Calculated properties

Q: What does r²SCAN with HSE06 band edges give for Ir on In's site in wurtzite InN (P63mc) (remark: this method missed its lab check)?
A: The lowest stable charge state q is 0.00 e.

Task: estimate the DFT-HSE06 result for near-interface H interstitial in SiO2/Ge(001) (5.6 Å inside a-SiO2 from interface 2, coordinated by 1 O (q = +1) or 1 Si (q = -1)) (remark: one site in one model; one charge is only metastable; its depth differs with its charge; this method missed its lab check; includes rebonding).
Answer: ΔQ (+1/0) 4.8 amu^½ Å